DFT results

1. BaAlBO4 (Cm): r²SCAN static dielectric constant 10
2. BaSr(SeO4)2 (R-3): r²SCAN strongest infrared line wavenumber 854 cm⁻¹, band strength A of the most intense IR absorption 1881 km/mol, total IR intensity 4516 km/mol, highest longitudinal-optic (LO) polar mode frequency 909 cm⁻¹
3. Zn2GaO2N (Cmc21), valence-band holes: r²SCAN + spin-orbit coupling thermoelectric power at 300 K and a carrier density of 1e+18 cm⁻³ 625 μV K⁻¹, thermoelectric power at 300 K and a carrier density of 1e+19 cm⁻³ 429 μV K⁻¹, thermoelectric power at 300 K and a carrier density of 1e+20 cm⁻³ 243 μV K⁻¹, thermoelectric power at 300 K and a carrier density of 1e+21 cm⁻³ 109 μV K⁻¹
4. Sr2Ga2SiO7 (P21): r²SCAN (remark: signs depend on the cell's orientation) electro-optical coefficient r43 0.07 pm/V, electro-optical coefficient r12 -0.06 pm/V
5. K2NaInCl6 (P21/c): r²SCAN+rVV10 specific heat at constant volume at 298 K 0.555 J g⁻¹ K⁻¹
6. SrCaZnSbP (Cmc21): r²SCAN + spin-orbit coupling (remark: The undoped crystal's own electrons and holes change the coefficient by 10 μV/K or more up to 10¹⁸ per cm³ at 600 K and up to 10¹⁹ at 900 K, and the second set's often at heavier doping and lower temperature too. Those values hang on the gap, and on giving electrons and holes the same relaxation time. r2SCAN usually makes a gap too narrow. HSE06 gives these bands a gap of 0.61 eV) undoped electrical conductivity over relaxation time at 300 K 0.0031 ×10¹⁸ per Ω m s, undoped electrical conductivity over relaxation time at 600 K 0.19 ×10¹⁸ per Ω m s, undoped electrical conductivity over relaxation time at 900 K 0.91 ×10¹⁸ per Ω m s
7. calcium carbonate (CaCO3) (P321), electrons in the conduction band: r²SCAN + spin-orbit coupling (S²σ/τ)_max at T = 300 K subject to abs(S) ≥ 100 μV/K 7.2 ×10¹⁰ W/(m K² s)
8. LaZnF5 (C2/c): r²SCAN vibrational free energy at 50 K 41 meV atom⁻¹, vibrational free energy at 100 K 38 meV atom⁻¹, vibrational free energy at 200 K 21 meV atom⁻¹, vibrational free energy at 298 K -5 meV atom⁻¹, vibrational free energy at 600 K -126 meV atom⁻¹, vibrational free energy at 1000 K -344 meV atom⁻¹